{"compound": "Fe2Co3Ga", "space_group": "P-3m1", "method": "DFT (r2SCAN)", "density of states within about 0.4 eV of the Fermi level [states/eV per atom]": 0.307, "spin polarisation near the Fermi level [%]": 7.00, "largest spin moment on one atom [μB]": 3.052}
{"compound": "Sc₂Mo₂Cr₇Co", "space_group": "No. 35", "system": "near configuration", "method": "AM05", "density of states within about 0.4 eV of the Fermi level [states/eV per atom]": 1.055}
{"compound": "Zr₄NbZn₃", "space_group": "No. 123", "system": "sodium on the zirconium site (next to 4 Nb, 4 Zn and 6 Zr), 25% Na substitution", "method": "DFT (r2SCAN)", "density of states within about 0.4 eV of the Fermi level [states/eV per atom]": 0.804}
{"compound": "Cr₂Ir", "space_group": "No. 227", "system": "neutral chromium vacancy, 24-site supercell", "method": "DFT (r2SCAN)", "density of states within about 0.4 eV of the Fermi level [states/eV per atom]": 0.778}
{"compound": "K₂Ni₄TeSe₃", "space_group": "No. 38", "method": "hybrid DFT (HSE06)", "density of states within about 0.4 eV of the Fermi level [states/eV per atom]": 0.358}
{"compound": "Pd₃Cu₂In", "space_group": "No. 12", "system": "tin on the indium site, 1 of 6 replaced", "method": "DFT (r2SCAN)", "density of states within about 0.4 eV of the Fermi level [states/eV per atom]": 0.289}
{"compound": "tetragonal Mo₅Si₃", "space_group": "No. 140", "system": "aluminum on the silicon site (next to 8 Mo and 2 Si), 1 of 18 replaced", "method": "DFT (LDA)", "density of states within about 0.4 eV of the Fermi level [states/eV per atom]": 0.637}
{"compound": "Pd₅In₆", "space_group": "No. 12", "system": "neutral indium vacancy (12-fold site), 33-site supercell", "method": "r²SCAN+D3(BJ)-ATM", "density of states within about 0.4 eV of the Fermi level [states/eV per atom]": 0.355}
{"compound": "NbWS3Se", "space_group": "P21/m", "method": "DFT (LDA)", "density of states within about 0.4 eV of the Fermi level [states/eV per atom]": 0.475}
{"compound": "W₄ZrTiMo₂S₁₆", "space_group": "No. 38", "method": "rev-vdW-DF2", "density of states within about 0.4 eV of the Fermi level [states/eV per atom]": 0.293, "energy of mixing from W2TiMoS8 and W2ZrMoS8 in the Pmm2 structure [meV/atom]": 0.782}
{"compound": "Sr₂Pd₄ZnP₃", "space_group": "No. 21", "system": "gold on the palladium site (site 1 of 3), 1 of 12 replaced", "method": "DFT (PBEsol)", "density of states within about 0.4 eV of the Fermi level [states/eV per atom]": 0.455}
{"compound": "Ba₃Au₂Ge₄", "space_group": "No. 12", "method": "DFT (PBEsol)", "density of states within about 0.4 eV of the Fermi level [states/eV per atom]": 0.520}
{"compound": "LaPdIn₄", "space_group": "No. 11", "system": "gallium on the indium site (6-fold site), 1 of 16 replaced", "method": "rev-vdW-DF2", "density of states within about 0.4 eV of the Fermi level [states/eV per atom]": 0.378}
{"compound": "Na2MnZrSe4", "space_group": "P2/m", "system": "neutral Zr interstitial, 32-atom cell", "method": "DFT (PBEsol)", "remark": "not the ground state; doubtful: the moment doesn't fit the electron count, so bands are partly filled on this k-mesh", "density of states within about 0.4 eV of the Fermi level [states/eV per atom]": 0.295, "spin polarisation near the Fermi level [%]": -25.27, "net spin moment of the cell [μB]": 16.5, "largest spin moment on one atom [μB]": 4.255}
{"compound": "HfSnS₂Te₂", "space_group": "No. 164", "system": "neutral tellurium vacancy, 24-site supercell", "method": "HSE06+D3(BJ)", "density of states within about 0.4 eV of the Fermi level [states/eV per atom]": 0.234}
{"compound": "Mg3RhPt2", "space_group": "P-3m1", "system": "Zn substituting for Mg (next to 4 Pt and 4 Rh), 1 in 24", "method": "DFT (PBEsol)", "density of states within about 0.4 eV of the Fermi level [states/eV per atom]": 0.244}
{"compound": "tetragonal GeP", "space_group": "No. 107", "system": "neutral phosphorus self-interstitial, 32-site supercell", "method": "DFT (r2SCAN)", "density of states within about 0.4 eV of the Fermi level [states/eV per atom]": 0.248}
{"compound": "Mn₂IrRhCo₂Al₂", "space_group": "No. 115", "method": "DFT (r2SCAN)", "density of states within about 0.4 eV of the Fermi level [states/eV per atom]": 0.625, "spin polarisation near the Fermi level [%]": 28.21, "largest spin moment on one atom [μB]": 3.295}
{"compound": "IrRh", "space_group": "Pmmn", "system": "neutral Rh vacancy, 32-atom cell", "method": "HSE12s", "density of states within about 0.4 eV of the Fermi level [states/eV per atom]": 0.792}
{"compound": "Fe2Si", "space_group": "P-3m1", "system": "Cd substituting for Si, 1 in 12", "method": "DFT (r2SCAN)", "remark": "doubtful", "density of states within about 0.4 eV of the Fermi level [states/eV per atom]": 0.566, "spin polarisation near the Fermi level [%]": -9.36, "net spin moment of the cell [μB]": 37.25, "largest spin moment on one atom [μB]": 2.764}
{"compound": "Cu₆BiSbTe₈", "space_group": "No. 38", "method": "BLYP", "density of states within about 0.4 eV of the Fermi level [states/eV per atom]": 0.473}
{"compound": "Ta₂Au", "space_group": "No. 69", "system": "zirconium on the tantalum site, 8.33% Zr substitution", "method": "HSE03", "density of states within about 0.4 eV of the Fermi level [states/eV per atom]": 0.609}
{"compound": "Co₃Ga₂Sn₂", "space_group": "No. 12", "method": "HISS", "density of states within about 0.4 eV of the Fermi level [states/eV per atom]": 0.145, "spin polarisation near the Fermi level [%]": 43.97, "largest spin moment on one atom [μB]": 1.677}
{"compound": "TlCr₃Se₅", "space_group": "No. 2", "system": "manganese on the chromium site (site 3 of 4), 1 of 12 replaced", "method": "DFT (PBEsol)", "density of states within about 0.4 eV of the Fermi level [states/eV per atom]": 0.305, "spin polarisation near the Fermi level [%]": 59.00, "net spin moment of the cell [μB]": 36.94, "largest spin moment on one atom [μB]": 3.655}